DFT (r2SCAN) gives the Al$_\text{Si}$–C$_\text{i}$ complex in c-Si (total spin moment of 0 μB in the +1 charge state and 1 μB in the 0 charge state, with a metastable structure in the +1 charge state) (remark: the same atoms are lower as another defect; one charge would lose its carrier to a band; from an extrapolated curve; such barriers missed their lab check, and real ones can be far lower) a classical activation energy for electron capture at charge +1, from the CC diagram of 2.06 eV. DFT (r2SCAN) predicts that interstitial carbon near the interfaces of SiO$_2$ with the two polar faces of 4H-SiC (model 3) (depth 1.3 Å in the amorphous SiO$_2$ from interface 1 with the Si-face (0001) 4H-SiC, bonds to 1 O and 1 Si when charged +2, to 1 O and 2 Si when charged -2) (remark: one site in one model; shallow levels aren't counted; includes a wider rearrangement of the stack) has an equilibrium defect charge at E$_F$ − E$_V$ = 0, referenced to the 4H-SiC valence band of 1 e and a thermodynamically stable charge state with the Fermi level at the 4H-SiC CBM of -1 e. ωB97M-V/C-PCM//B3LYP-D4 gives Si-C scission of Si(OH)$_3$-CF$_3$ by F⁻ in water, modelling a low-k film before or after plasma exposure (associative attack at 1 molar etchant, with 3 more water molecules included explicitly) (remark: this method missed its lab check; the change with temperature is unreliable) a log10 of the reaction rate per bond in 1/s from the Eyring equation at 80 °C with 1 M etchant of 3.7. DFT (r2SCAN) predicts that a Ga atom (with a share of the trapped electrons; neighbours O at 1.89, 1.90 and 1.90 Å; nearest metal In at 2.70 Å; 1.47 Å from the defect) at an O vacancy (charge 0; the missing O was bonded to 1 In and 2 Ga; nearest metals Ga at 1.5 Å, In at 1.5 Å, Ga at 2.5 Å, Ga at 3.3 Å and In at 3.4 Å) in amorphous In-Ga oxide (In:Ga = 1:2) (remark: such values missed their lab check; a learned potential made the glass) has a NQCC C_Q for Ga-71 of -15.6 MHz and a quadrupole asymmetry parameter η of 0.57. PBEsol on HSE06 geometries predicts that the N$_\text{O}$–Si$_\text{La}$ complex in hexagonal La$_2$O$_3$ (P-3m1, #164) (charge +1, spin 1/2, on the O site with 6 La at a mean 2.73 Å, about Cs symmetry, nucleus: O with 1 Si at 1.65 Å and 3 La at 2.67 to 2.82 Å, 3.15 Å from the atom with the most spin, mean of 2 alike) (remark: this charge is never the stable one) has a ¹⁷O Fermi contact term of -4.07 MHz, an A$_{dip}$(¹⁷O) (A∥ = A$_{iso}$ + 2A_dip) of -3.26 MHz, a ¹⁷O nuclear quadrupole coupling e²Qq/h of -2.80 MHz and a net spin within the atom's Voronoi cell of 0.022 electrons. optB88-vdW//rev-vdW-DF2 predicts that the surface reaction MoO$_2$Cl$_2$_ads → MoO$_2$Cl_ads + Cl_ads on Mo(321) with 7.2 × 10¹⁴ cm⁻² of preadsorbed Cl (slab area 1.11 × 10⁻¹⁴ cm² per cell) (remark: the same calculation in rev-vdW-DF2 missed its lab check on clean surfaces' barriers; the layer rearranges into a higher form than its reference, and a lower one may exist; the saddle is mainly another motion than the bond's breaking) has a reaction barrier measured from the adsorbed reactant of 0.46 eV and an energy of the activated complex relative to the reactant in the gas phase of -2.70 eV. transition-state theory on PBEsol predicts that V/Rh(111) (single adatom) (remark: the same calculation in r2SCAN+rVV10 missed its lab check on barriers) has a single-path hopping rate in the most favourable direction at 25 °C of 540000 s⁻¹, a single-path hopping rate in the most favourable direction at 100 °C of 1.3e+07 s⁻¹, a single-path hopping rate in the most favourable direction at 250 °C of 4.7e+08 s⁻¹ and a single-path hopping rate in the most favourable direction at 400 °C of 3.5e+09 s⁻¹. r2SCAN on HSE06 geometries gives C on O's site next to Mg on Zr's site in monoclinic ZrO2 (P21/c) (charge -1, spin 1/2, on the O site with 3 Zr at a mean 2.09 Å, about C1 symmetry, nucleus: O with 4 Zr at 2.05 to 2.28 Å, 2.59 Å from the atom with the most spin) (remark: this charge is never the stable one; in a test radical the isotropic part was over 25% off the all-electron value) a ¹⁷O Fermi contact term of -14.2 MHz and an A$_{dip}$(¹⁷O) (A∥ = A$_{iso}$ + 2A_dip) of -3.32 MHz. HSE06 on r2SCAN+rVV10 geometries predicts that layered hexagonal (held flat) AlN with Zn on 16.7% of the cation sites and Ti on 16.7% of the cation sites (clamped to the wurtzite phase's (0001) plane at 0% biaxial strain, one quasi-random Al32Zn8Ti8N48 cell) (remark: this method missed its lab check) has a theoretical band gap (counting any defect levels) of 1.50 eV. DD-PBE0 on HSE06 geometries gives the La$_\text{Hf}$–Lu$_\text{Hf}$ complex in monoclinic HfO$_2$ (q = -1, S = 1/2, approximately C1 symmetry) (remark: this charge is never the stable one) a sum of Hf atomic spin populations of -0.01 electrons, a sum of La atomic spin populations of 0.03 electrons, a sum of Lu atomic spin populations of 0.00 electrons and a sum of O atomic spin populations of 0.99 electrons. BEEF-vdW on rev-vdW-DF2 geometries gives an ordered monolayer of the carboxylic acid C5H10O2 (R-COOH → RCOO* + H*, R = butyl, H* on a surface anion) on unpassivated (110) face of rutile-structured GeO$_2$ (3.74 molecules/nm², 2 per cell) (remark: this kind of calculation missed its lab check; sensitive to the slab's thickness; such changes were mostly too negative) a coating-induced work function change Δφ from the vacuum level shift under flat-band conditions of -2.35 eV. HISS predicts that F on O's site in amorphous In-Zn oxide (In:Zn = 1:3) (at an O site originally bonded to In at 2.08 Å, In at 2.11 Å, Zn at 2.15 Å, In at 2.35 Å) (remark: a learned potential made the glass; not checked against measurements; one site in one model) has a Fermi level, counted upwards from the conduction band minimum, at which the ion takes two electrons and parts into a neutral O vacancy and a distant ion (charge +1) of 0.36 eV. hybrid DFT (HSE06) gives B on Si's site next to C on Si's site in 3C-SiC (F-43m) (3C polytype, charge 0, spin 1/2, about Cs symmetry, nucleus: Si with 4 C at 1.88 to 1.92 Å, 4.32 Å from the atom with the most spin) (remark: the isotropic part lacks core polarization) a weakest principal silicon-29 hyperfine coupling of -9.38 MHz, a ²⁹Si principal hyperfine coupling constant (intermediate in magnitude) of -9.63 MHz and a ²⁹Si HF tensor principal value A$_{ii}$ (largest in magnitude) of -15.2 MHz. r2SCAN+rVV10 predicts that the ligand transfer F* + TiCl4 → Cl* + TiFCl3, which hands Cl to a top Sc atom (originally bonded to 5 F; already with 2 Cl in place of as many F) on (100) ScF$_3$ at the fivefold site (periodic surface cell, 1.62 nm² in area) (remark: other bonds change too; the saddle covers only part of the step) has a Cl-Sc separation at the saddle point (bond formed in the reaction) of 2.57 Å, a Ti-F separation at the saddle point (bond formed in the reaction) of 1.89 Å, a Ti-Cl separation at the saddle point (bond broken in the reaction) of 2.62 Å, a F-Sc separation at the saddle point (bond broken in the reaction) of 2.10 Å and a lower limit of the imaginary vibrational frequency at the transition state of 43 cm-1. HSE06 on r2SCAN geometries gives an O atom (bonded to 2 In and 1 Zn; 2.97 Å from the defect) at interstitial H (charge +1; as a hydroxyl; nearest metals Zn at 2.5 Å, In at 2.6 Å, In at 2.7 Å, Zn at 2.9 Å and In at 3.1 Å) in amorphous In-Ga-Zn oxide (In:Ga:Zn = 2:1:2) (remark: such values missed their lab check; a learned potential made the glass) a ¹⁷O NMR quadrupolar coupling parameter C_Q of -6.35 MHz. harmonic transition-state theory on RPBE//rev-vdW-DF2 gives the conversion of adsorbed Ir(CH$_2$CHCHCH$_2$) and adsorbed oxygen into adsorbed Ir(CH$_2$CHCHCH) and adsorbed OH on Ir(100) a common logarithm of the rate constant of the forward reaction in s⁻¹ per site, at 200 °C and unit coverages of 2.9, a common logarithm of the rate constant of the forward reaction in s⁻¹ per site, at 300 °C and unit coverages of 4.7, a common logarithm of the rate constant of the forward reaction in s⁻¹ per site, at 400 °C and unit coverages of 5.9 and a common logarithm of the rate constant of the back reaction in s⁻¹ per site, at 300 °C and unit coverages of 4.1.